First-principles data

Formula, System, Method, Result
aqueous [Co(C2F3O2)(H2O)5]⁺, "octahedral, quartet, ligand bound by 1 carboxyl O; ligand, in any protonation state: trifluoroacetate", B3LYP-D4/C-PCM with no outer waters, cobalt–carboxyl oxygen bond length 2.092 angstrom; r_min(Co–O_water) 2.118 angstrom; longest Co–OH2 bond length 2.133 angstrom
[Co(C₂H₄NO₂)(H₂O)₄]2+ (solvent: water), "octahedral, singlet, ligand bound by 1 amine N and 1 carboxyl O; ligand, in any protonation state: glycinate", B3LYP-D4/C-PCM with no outer waters, cobalt–carboxyl oxygen bond length 1.858 angstrom; Co–N(amine) bond length 1.916 angstrom; r_min(Co–O_water) 1.925 angstrom; longest Co–OH2 bond length 1.965 angstrom